First-principles data

- HfMn2Ni9 in P4/mmm, +0.75% uniaxial strain along [100]: PET-OMat-S (machine-learned potential) volume per atom 11.8 Å^3/atom
- Ga<sub>5</sub>Al<sub>3</sub>TeSe<sub>7</sub> in P3m1, no. 156, -0.75% equibiaxial strain in (0001): SCAN average electron effective mass 0.56 m₀
- Sc<sub>6</sub>RuSe<sub>2</sub> in P-62m, no. 189, in the Sc<sub>6</sub>RuTe<sub>2</sub> lattice: WC density of states within about 0.2 eV of the Fermi energy 1.117 states/eV per atom
- KCrS<sub>2</sub>O<sub>8</sub> in P-3, no. 147: GGA-PBEsol (remark: doubtful) average electron effective mass 6.99 m₀